DFT (PBEsol) gives Co<sub>3</sub>CuAl<sub>2</sub> (1 1 0) [P4mm] (slab thickness = 7.9 Å) an electron work function of 4.77 eV. HSE06 hybrid DFT predicts that Ni<sub>4</sub>ZnAl<sub>3</sub> (1 1 0) [P4/mmm] (slab thickness = 4.0 Å) (remark: doubtful: it includes the strain energy of another functional's geometry) has a surface formation energy of 1.74 J/m^2. HSE06 hybrid DFT predicts that HgZnSe2 [I-42d] has a lattice parameter a of 5.949 angstrom, a unit cell dimension c of 11.78 angstrom, a mass density of 6.751 g/cm³, an average nearest-neighbor distance of 2.523 angstrom and a shortest interatomic contact of 2.475 angstrom. optB88-vdW predicts that Pt<sub>2</sub>CuAl (1 0 0) [I4/mmm] (slab thickness = 8.0 Å) (remark: doubtful: it includes the strain energy of another functional's geometry) has a surface formation energy of 1.96 J/m^2.